First-principles data

α-germanium, bismuth–vacancy pair (E center), in its lowest form at each charge
functional: r2SCAN meta-GGA
relaxation volume (charge -2, Fermi level at the valence band top): -3.6 Å³
relaxation volume (charge -2, Fermi level at the conduction band bottom): -18.5 Å³
slope of the formation energy with tensile biaxial strain in the (001) plane (charge -2, Fermi level at the valence band top, minimum over orientations): 1 meV/%
slope of the formation energy with tensile biaxial strain in the (001) plane (charge -2, Fermi level at the valence band top, maximum over orientations): 31 meV/%
slope of the formation energy with tensile strain under uniaxial stress along [110] (charge -2, Fermi level at the valence band top, minimum over orientations): -36 meV/%
slope of the formation energy with tensile strain under uniaxial stress along [110] (charge -2, Fermi level at the valence band top, maximum over orientations): 37 meV/%